First-principles data

HSE06+D3 run on Sb2Se in P-3m1, #164 finished: net magnetic moment = 0.00 μB per atom
r2SCAN run on Y4ZnGa3 in Pmm2 finished: net magnetic moment = 0.10 μB per atom
r2SCAN run on MgCuCsS2 in Cmme, #67 finished: net magnetic moment = 0.00 μB per atom
r2SCAN run on L12 AlCu3 finished: net magnetic moment = 0.00 μB per atom
HSE06 run on SnZnGeAsP in P1, #1 finished: net magnetic moment = 0.00 μB per atom
r2SCAN+U run on Li4UO5 in I4/m finished: net magnetic moment = 0.00 μB per atom
r2SCAN run on MoScB4 in P6/mmm, #191 finished: net magnetic moment = 0.00 μB per atom
r2SCAN run on IrAg2O4 in C2/m, #12 (remark: the magnetic order is undecided) finished: net magnetic moment = 0.12 μB per atom
r2SCAN+rVV10 run on Ba5Sb3O in I4/mcm finished: net magnetic moment = 0.00 μB per atom
r2SCAN run on Mn6LiO12 in P1, #1 finished: net magnetic moment = 0.00 μB per atom
r2SCAN run on Al3Y4Li in I4/mmm, #139 finished: net magnetic moment = 0.00 μB per atom
r2SCAN run on V3Cr2B6 in Cmmm finished: net magnetic moment = 0.00 μB per atom